KCoAsO₄ [No. 148]
functional: r2SCAN
calculated density: 3.77 g/cm3
energy above the lowest-energy combination of other phases: -9 meV/atom
atomization energy per atom: 4.41 eV/atom

Li₇Ge₂ [No. 65]
functional: PBE
ΔE_f: -0.3 eV/atom

W₆Co₇ [No. 166]
functional: r2SCAN
calculated density: 15.12 g/cm3
energy above the lowest-energy combination of other phases: 95 meV/atom
atomization energy per atom: 6.13 eV/atom
DOS(E_F): 0.76 per eV per atom

Cs3Co2O5 [C2/m]
functional: r2SCAN+U
remark: the magnetic order is undecided
net magnetization: 0.1 Bohr magnetons per atom

Er5Rh2Zn2 [I4/mmm]
functional: r2SCAN
remark: 4f moments left out
net magnetization: 0.0 Bohr magnetons per atom

Lu₅As₃P [No. 129]
functional: r2SCAN
ΔE_f: -1.5 eV/atom

Y₂Rh₃Si₅ [No. 15]
functional: r2SCAN
net magnetization: 0.0 Bohr magnetons per atom

GdAu [No. 71]
functional: r2SCAN
energy change from FM to the most stable non-FM ordering: -5.6 meV per magnetic atom

K₃Mg₂F₇ [No. 139]
functional: r2SCAN
volume per atom: 14 A^3/atom

Y₂NiAs₂ [No. 194]
functional: PBE
net magnetization: 0.0 Bohr magnetons per atom

RbTlSe [F-43m]
functional: r2SCAN+rVV10
ΔE_f: -0.8 eV/atom

Cu3ScS3 [P63/mmc]
functional: HSE06
volume per atom: 17 A^3/atom

TlBa2InS4 [Ama2]
functional: r2SCAN+rVV10
ΔE_f: -1.6 eV/atom

BaLuHgF7 [I4mm]
functional: r2SCAN
volume per atom: 14 A^3/atom

Mn₂FeCrO₆ [No. 146], transition: Curie
functional: r2SCAN linear response
linear-response Curie–Weiss temperature Θ_CW: -615 K
width of the magnon spectrum calculated by linear response: 137 meV
spin stiffness D from linear-response theory: 513 meV Å²

Sm₄N₂S₃ [No. 12]
functional: r2SCAN+rVV10
modulus of rigidity (G): 43 GPa
modulus of elasticity: 110 GPa

KOCN [No. 46]
functional: PBE
ΔE_f: -1.0 eV/atom

SrS₂ [No. 140]
functional: r2SCAN+rVV10
volume per atom: 24 A^3/atom

MnCoGa [P-3m1]
functional: r2SCAN
net magnetization: 0.0 Bohr magnetons per atom

Li₂HfN₂ [No. 164]
functional: r2SCAN
calculated density: 7.41 g/cm3
energy above the lowest-energy combination of other phases: -111 meV/atom
atomization energy per atom: 5.18 eV/atom

Mn₂Sb₂Te₅ [No. 194]
functional: r2SCAN
calculated density: 6.09 g/cm3
energy above the lowest-energy combination of other phases: 17 meV/atom
atomization energy per atom: 2.86 eV/atom

Ba₂Ca [No. 164]
functional: r2SCAN+rVV10
volume per atom: 56 A^3/atom

Fe2O3 [C2/m]
functional: r2SCAN+U
calculated density: 4.78 g/cm3
energy above the lowest-energy combination of other phases: 45 meV/atom
lab value: Fe2O3 (hematite, R-3c): density 5.2 g/cm³ (298 K)

ScZr₃ [No. 194]
functional: r2SCAN
B_0: 85 GPa